Calculated properties

NaBaSF [P4/nmm], +3.6% uniaxial deformation along [001]
functional: r2SCAN+D3(BJ)
energy relative to the unstrained cell: 3.929 meV/atom
uniaxial stress, positive in tension: 1.644 GPa

ordered Sn₀.₆Si₀.₄ [Imm2], ε = +1% along [010], all other strain components zero
functional: HSE06
energy relative to the unstrained cell: 1.007 meV/atom
uniaxial stress, positive in tension: 1.133 GPa

AcRhH₆ [R3̄m], (0001) in-plane biaxial strain of -1%
functional: PBEsol+SOC
energy relative to the unstrained cell: 1.007 meV/atom
mean in-plane stress, positive in tension: -1.502 GPa

Cr₂MoVN₄ [P3m1], (0001) in-plane biaxial strain of +0.8%
functional: MACE-MPA-0 (machine-learned potential)
energy relative to the unstrained cell: 1.864 meV/atom
mean in-plane stress, positive in tension: 4.113 GPa

AlB2-type ScZn₂, (0001) in-plane biaxial strain of -3%
functional: PET-OMat-S (machine-learned potential)
energy relative to the unstrained cell: 18.91 meV/atom
mean in-plane stress, positive in tension: -6.040 GPa

TeO₃ [R3̄c], +1.5% uniaxial deformation along [0001]
functional: r2SCAN
energy relative to the unstrained cell: 1.751 meV/atom
uniaxial stress, positive in tension: 3.370 GPa

K₂SrSnTe₄ [I4̄2m], ε = +1.5% along [100], all other strain components zero
functional: r2SCAN
energy relative to the unstrained cell: 0.771 meV/atom
uniaxial stress, positive in tension: 0.433 GPa

Zn2SSe [I-42d], +0.5% biaxial strain in the (110) plane
functional: r2SCAN-L
energy relative to the unstrained cell: 0.399 meV/atom
mean in-plane stress, positive in tension: 0.683 GPa

Pb2Fe2OS2F2 [I4/mmm], -3% biaxial strain in the (001) plane
functional: PET-OMat-S (machine-learned potential)
energy relative to the unstrained cell: 17.61 meV/atom
mean in-plane stress, positive in tension: -5.573 GPa

Cs₃K₂AuSb₂ [R3̄m], (0001) in-plane biaxial strain of +2.4%, no out-of-plane cell relaxation
functional: r2SCAN
energy relative to the unstrained cell: 5.884 meV/atom
mean in-plane stress, positive in tension: 0.893 GPa

Rh4Sn3Pb5 [P-43m], +2.4% uniaxial strain along [110], other dimensions held
functional: AM05
energy relative to the unstrained cell: 4.554 meV/atom
uniaxial stress, positive in tension: 2.728 GPa

Pb₃CdS₂Se₂ [R3m], -4.5% uniaxial deformation along [112̄0]
functional: PBEsol
energy relative to the unstrained cell: 9.709 meV/atom
uniaxial stress, positive in tension: -2.742 GPa

In₂GaTeSe₂ [P3m1], ε = +1.6% along [112̄0], all other strain components zero
functional: r2SCAN+D3(BJ)
energy relative to the unstrained cell: 1.667 meV/atom
uniaxial stress, positive in tension: 1.103 GPa

InGa4PAs4 [R3m], +1.5% biaxial strain in the (0001) plane
functional: PET-OMAD-S+D3(BJ) (machine-learned potential)
energy relative to the unstrained cell: 4.246 meV/atom
mean in-plane stress, positive in tension: 2.002 GPa

Ag2ZrCl6 [R-3], -1% biaxial strain in the (0001) plane
functional: rVV10
energy relative to the unstrained cell: 0.606 meV/atom
mean in-plane stress, positive in tension: -0.398 GPa

ordered CuGa₀.₅Al₀.₅Se₂ [I4̄], +1.8% shear deformation between [110] and [001]
functional: r2SCAN
energy relative to the unstrained cell: 0.961 meV/atom
shear stress: 0.788 GPa

Ba₃Hf₂O₇ [I4/mmm], (100) in-plane biaxial strain of +1.5%
functional: r2SCAN+D3(BJ)-ATM
energy relative to the unstrained cell: 6.256 meV/atom
mean in-plane stress, positive in tension: 4.100 GPa

chalcopyrite CuBS₂, (110) in-plane biaxial strain of +3%, no out-of-plane cell relaxation
functional: r2SCAN
energy relative to the unstrained cell: 21.97 meV/atom
mean in-plane stress, positive in tension: 7.786 GPa

TiRuFeGe [F-43m], -1.5% uniaxial strain along [001]
functional: r2SCAN
energy relative to the unstrained cell: 3.151 meV/atom
uniaxial stress, positive in tension: -5.285 GPa

AlBN₂ [R3m], -0.75% uniaxial deformation along [0001]
functional: r2SCAN
energy relative to the unstrained cell: 1.064 meV/atom
uniaxial stress, positive in tension: -5.243 GPa

ordered AlP₀.₅Sb₀.₅ [P4̄m2], (110) in-plane biaxial strain of +2%, no out-of-plane cell relaxation
functional: PBEsol
energy relative to the unstrained cell: 8.632 meV/atom
mean in-plane stress, positive in tension: 2.773 GPa

ordered Cd₀.₅Zn₀.₅Te [Pmm2], (001) in-plane biaxial strain of -1%
functional: r2SCAN
energy relative to the unstrained cell: 1.047 meV/atom
mean in-plane stress, positive in tension: -0.534 GPa

wurtzite ZnSe [P6₃mc], (101̄0) in-plane biaxial strain of -4.5%
functional: r2SCAN+D4
energy relative to the unstrained cell: 35.53 meV/atom
mean in-plane stress, positive in tension: -5.738 GPa

PdPt₅Ag₂ [Immm], -1.6% uniaxial deformation along [001]
functional: EAM (force field)
energy relative to the unstrained cell: 1.474 meV/atom
uniaxial stress, positive in tension: -1.971 GPa

LiNbO3-type ZnSnO3 [R3c], +2.25% uniaxial strain along [0001]
functional: r2SCAN+D3(BJ)-ATM
energy relative to the unstrained cell: 3.606 meV/atom
uniaxial stress, positive in tension: 4.635 GPa

InGaTe₃ [Cmc2₁], ε = +4.5% along [100], all other strain components zero
functional: rVV10
energy relative to the unstrained cell: 11.24 meV/atom
uniaxial stress, positive in tension: 2.265 GPa

ordered Ta₀.₅Nb₀.₅OBr₂I [Cm], ε = +1.6% along [001], all other strain components zero
functional: SevenNet-0+D3(BJ) (machine-learned potential)
energy relative to the unstrained cell: 0.416 meV/atom
uniaxial stress, positive in tension: 0.296 GPa

NaIn₂GaI₄ [P2/m], -1.5% uniaxial deformation along [001]
functional: rev-vdW-DF2
energy relative to the unstrained cell: 0.357 meV/atom
uniaxial stress, positive in tension: -0.187 GPa

AlBAsSb [Pmm2], -1% biaxial strain in the (001) plane
functional: PET-MAD-S 1.6 (machine-learned potential)
energy relative to the unstrained cell: 1.643 meV/atom
mean in-plane stress, positive in tension: -1.292 GPa

WO₃ [P4̄2₁m], (001) in-plane biaxial strain of +1.5%, no out-of-plane cell relaxation
functional: PBEsol
energy relative to the unstrained cell: 6.913 meV/atom
mean in-plane stress, positive in tension: 4.980 GPa

Al₂GeSe [I4̄2d], (001) in-plane biaxial strain of +1%
functional: PBEsol
energy relative to the unstrained cell: 1.290 meV/atom
mean in-plane stress, positive in tension: 0.865 GPa

Ca3W2N6 [I4/mmm], -1.2% biaxial strain in the (001) plane
functional: PET-MAD-S 1.6 (machine-learned potential)
energy relative to the unstrained cell: 4.368 meV/atom
mean in-plane stress, positive in tension: -4.325 GPa